Computed values

GaTiO3 (Pm-3m) by DFT-PBE => D(E) averaged from about 0.2 eV below to about 0.2 eV above EF 0.351 states/eV per atom
FeNbSe4 (P-6m2) by DFT (r2SCAN) => D(E) averaged from about 0.2 eV below to about 0.2 eV above EF 0.591 states/eV per atom, spin polarization around the Fermi energy 8.92 %, max. atomic spin moment ms 2.476 μB
Ba2FeNbO6 (barium ferroniobate) (P4/mmm) by DFT (r2SCAN) => D(E) averaged from about 0.2 eV below to about 0.2 eV above EF 0.135 states/eV per atom, spin polarization around the Fermi energy -49.23 %, max. atomic spin moment ms 3.935 μB
TiNbN2 (P-6m2), +3% uniaxial strain along [0001] by optB88-vdW => D(E) averaged from about 0.2 eV below to about 0.2 eV above EF 0.456 states/eV per atom, mean magnitude of the group velocity on the Fermi surface 3.395 10⁵ m/s, energy relative to the unstrained structure 15.86 meV per atom, axial stress under uniaxial loading (tensile positive) 16.63 GPa
Cu2HfVO4 (P4/mmm) by DFT-PBEsol => D(E) averaged from about 0.2 eV below to about 0.2 eV above EF 0.345 states/eV per atom, spin polarization around the Fermi energy 35.63 %, max. atomic spin moment ms 2.086 μB
AgNiPI (R3m) by WC => D(E) averaged from about 0.2 eV below to about 0.2 eV above EF 0.540 states/eV per atom, mean magnitude of the group velocity on the Fermi surface 3.371 10⁵ m/s
CaCdSn2 (Amm2) by RPBE+SOC => D(E) averaged from about 0.2 eV below to about 0.2 eV above EF 0.393 states/eV per atom, mean magnitude of the group velocity on the Fermi surface 6.684 10⁵ m/s
PbSiGe2 (R3m), -3% biaxial strain in the (11-20) plane by DFT-PBE (remark: doubtful: the k-mesh, or the interpolation on it, may be too coarse) => D(E) averaged from about 0.2 eV below to about 0.2 eV above EF 0.142 states/eV per atom, mean magnitude of the group velocity on the Fermi surface 5.426 10⁵ m/s
Fe3Si (triiron silicide) (Fm-3m) by DFT-PBEsol => D(E) averaged from about 0.2 eV below to about 0.2 eV above EF 0.796 states/eV per atom, mean magnitude of the group velocity on the Fermi surface 2.440 10⁵ m/s, spin polarization around the Fermi energy -5.09 %, max. atomic spin moment ms 2.526 μB; vs measured: ordered moment 2.2 μB (DO3, for Fe, Fe [B] site, 8 Fe neighbours)
SbAgSn2Al2 (P-6m2) by DFT-PBE (remark: doubtful: the k-mesh, or the interpolation on it, may be too coarse) => D(E) averaged from about 0.2 eV below to about 0.2 eV above EF 0.386 states/eV per atom
HgZnSe2 (R-3m), on the lattice of PbZnSe2 by DFT-PBEsol => D(E) averaged from about 0.2 eV below to about 0.2 eV above EF 0.473 states/eV per atom
Zr2V2WRe (C2/m) by PBE+rVV10L => D(E) averaged from about 0.2 eV below to about 0.2 eV above EF 0.803 states/eV per atom
C15 SrPd2 by DFT (r2SCAN) => D(E) averaged from about 0.2 eV below to about 0.2 eV above EF 0.373 states/eV per atom, Voigt–Reuss–Hill shear modulus 35.13 GPa, E_Hill 93.41 GPa, elastic stiffness constant C11 126.0 GPa, elastic stiffness constant C12 73.91 GPa, elastic stiffness constant C44 42.94 GPa
Rb2WBr6 (Fm-3m) by DFT-PBE => D(E) averaged from about 0.2 eV below to about 0.2 eV above EF 1.264 states/eV per atom, Voigt–Reuss–Hill shear modulus 4.82 GPa, E_Hill 12.45 GPa, elastic stiffness constant C11 14.47 GPa, elastic stiffness constant C12 7.74 GPa, elastic stiffness constant C44 6.12 GPa
LaMnRuSi2 (I-4m2), -1.5% uniaxial strain along [100] by DFT-PBEsol => D(E) averaged from about 0.2 eV below to about 0.2 eV above EF 0.482 states/eV per atom, spin polarization around the Fermi energy -0.22 %, max. atomic spin moment ms 2.457 μB, energy relative to the unstrained structure 1.925 meV per atom, axial stress under uniaxial loading (tensile positive) -2.371 GPa
TaNbP2 (Pmm2), +1% uniaxial strain along [100], other dimensions held by DFT (LDA) => D(E) averaged from about 0.2 eV below to about 0.2 eV above EF 0.194 states/eV per atom, energy relative to the unstrained structure 1.388 meV per atom, axial stress under uniaxial loading (tensile positive) 2.985 GPa
Pt2CuAl6 (P-3m1), at 4 GPa by DFT-PBEsol => D(E) averaged from about 0.2 eV below to about 0.2 eV above EF 0.333 states/eV per atom
TaTiSi2 (R-3m), -2% biaxial strain in the (0001) plane by DFT-PBE => D(E) averaged from about 0.2 eV below to about 0.2 eV above EF 0.565 states/eV per atom, mean magnitude of the group velocity on the Fermi surface 4.217 10⁵ m/s
Ta3As5 (Pmmm), at 12 GPa by DFT (r2SCAN) => D(E) averaged from about 0.2 eV below to about 0.2 eV above EF 0.489 states/eV per atom
SrCdSn2 (Amm2) by DFT-PBE => D(E) averaged from about 0.2 eV below to about 0.2 eV above EF 0.378 states/eV per atom, mean magnitude of the group velocity on the Fermi surface 7.034 10⁵ m/s
LuFeBC (P4mm), on the lattice of ScFeBC by DFT-PBEsol => D(E) averaged from about 0.2 eV below to about 0.2 eV above EF 0.561 states/eV per atom, spin polarization around the Fermi energy -46.76 %, max. atomic spin moment ms 1.302 μB
SnAs2Se2Te2 (R3m), on the lattice of SnSb2Se2Te2 by DFT (LDA) (remark: doubtful) => D(E) averaged from about 0.2 eV below to about 0.2 eV above EF 0.068 states/eV per atom
Pb2TiMnO6 (P4/mmm) by revPBE => D(E) averaged from about 0.2 eV below to about 0.2 eV above EF 0.145 states/eV per atom, spin polarization around the Fermi energy 93.17 %, max. atomic spin moment ms 2.731 μB
BaCaNb2O6 (P4/mmm), -3% biaxial strain in the (001) plane, other dimensions held by WC => D(E) averaged from about 0.2 eV below to about 0.2 eV above EF 0.231 states/eV per atom